- orthorhombic Ti$_2$NbAl [#63]: r²SCAN density ρ 5.34 g/cm3, formation energy ΔE$_{cp}$ relative to the most competing phases -11 meV/atom, cohesive energy E$_c$ 5.14 eV per atom, N(E$_F$) 0.71 per eV per atom
- KHS2O7 [P21/c], (12-1) surface: r²SCAN surface energy per unit area 0.16 J/m²
- rhombohedral Ti$_4$Rh$_3$ [#148], (11$\bar{2}$0) facet: r²SCAN work function 3.94 eV
- orthorhombic Cu$_2$CdSiS$_4$ [#31]: r²SCAN electron effective mass m* 0.26 mₑ
- Zr4PdSi [P4/mcc], (210) surface: r²SCAN surface energy per unit area 1.99 J/m²
- Lu2MgS4 [Fd-3m]: HSE06 calculated minimum direct band gap 2.86 eV
- orthorhombic Fe$_3$GaAl$_2$ [#47], (001) facet: r²SCAN surface energy per unit area 2.15 J/m²
- α-zinc pyrovanadate, (111) facet: r²SCAN surface energy per unit area 0.70 J/m²
- hexagonal AlHf$_4$N$_3$ [#194], point defect $\mathrm{O_{i}}$: r²SCAN binding energy of a single interstitial O atom 4.24 eV, ΔV on adding one O atom 1.7 Å3, M$_{tot}$(host cell + one O atom) − M$_{tot}$(host cell) 0.00 μB
- tetragonal Ta$_4$NiGe [#124]: r²SCAN magnetization M 0.00 μ_B/atom
- monoclinic Sb$_3$AsTe$_6$ [#11]: r²SCAN shear modulus 6 GPa, Young's modulus (Y) 16 GPa
- triclinic Be$_8$CoAl$_8$Si$_7$N$_{24}$ [#1]: r²SCAN mean atomic volume 9.1 Å3/atom
- cubic LaMn$_3$Cr$_4$O$_{12}$ [#204]: r2SCAN+U magnetization M 0.00 μ_B/atom
- Mg3ZnS4 [P3m1]: r²SCAN magnetization M 0.00 μ_B/atom
- tetragonal ThRhSi$_3$ [#107]: r²SCAN density ρ 7.93 g/cm3, formation energy ΔE$_{cp}$ relative to the most competing phases -15 meV/atom, cohesive energy E$_c$ 5.91 eV per atom, N(E$_F$) 0.31 per eV per atom
- Ruddlesden–Popper Ba$_3$Zr$_2$O$_7$: r²SCAN (remark: no self-trapped carrier was found) self-trapping energy of the electron polaron 0.00 eV, self-trapping energy of a metal- or metalloid-centered electron polaron 0.00 eV
- monoclinic Mg$_3$Rh$_4$B$_2$ [#10]: r²SCAN shear modulus 66 GPa, Young's modulus (Y) 172 GPa
- Ba2Ni5Ge4 [C2/m]: r²SCAN magnetization M 0.00 μ_B/atom
- La3Pt4In7 [C2/m]: r2SCAN+rVV10 shear modulus 30 GPa, Young's modulus (Y) 82 GPa
- trigonal ZrAl$_4$C$_4$ [#164], point defect $\mathrm{He_{i}}$: r²SCAN binding energy of a single interstitial He atom -1.84 eV, ΔV on adding one He atom 3.1 Å3, M$_{tot}$(host cell + one He atom) − M$_{tot}$(host cell) 0.00 μB
- Th5As4Se [Immm], (011) surface: r2SCAN+rVV10 surface energy per unit area 1.29 J/m²
- tetragonal TmAu$_4$ [#87], (301) facet: r²SCAN surface energy per unit area 1.22 J/m²
- tetragonal Pb$_{16}$RhTi$_{15}$O$_{48}$ [#107]: HSE06 calculated bandgap 1.41 eV
- monoclinic YSc$_2$SbTe$_3$ [#11]: r2SCAN+rVV10 formation energy from the elements -1.39 eV per atom
- YBi7V24O72 [C2]: HSE06 calculated bandgap 3.94 eV
- monoclinic La$_{24}$In$_7$SbO$_{48}$ [#8]: HSEsol formation energy from the elements -3.10 eV per atom
- trigonal Li$_7$Cd$_2$ [#164], (20$\bar{2}$3) facet: RPBE (remark: on (20−23), with the saddle 1.48 eV below the gas) dissociative adsorption barrier of gas-phase CO$_2$ (RPBE) 0.00 eV
- Ba2GaN [Pnma]: r²SCAN mean atomic volume 29.0 Å3/atom
- monoclinic Ag$_2$HgGeTe$_3$S [#8], point defect $\mathrm{Pt_{Ag}}$: r2SCAN+rVV10, against HSE06's band edges E$_C$ − E$_D$ 0.55 eV, acceptor ionization energy 0.65 eV, depth of the deepest CTL from the closest band edge 0.20 eV, defect-related photoluminescence (PL) peak energy 0.40 eV, classical capture barrier 0.27 eV
- Sr2NbO4 [Cmce]: r²SCAN formation energy from the elements -3.04 eV per atom
- tetragonal MgCd$_4$Se$_5$ [#82], point defect $\mathrm{Cl_{i}}$: r2SCAN+rVV10, against HSE06's band edges E$_C$ − E$_D$ 0.83 eV, acceptor ionization energy 1.10 eV, depth of the deepest CTL from the closest band edge 0.83 eV
- tetragonal TiTa$_2$W$_2$Cu$_2$ [#139]: r²SCAN shear modulus 63 GPa, Young's modulus (Y) 171 GPa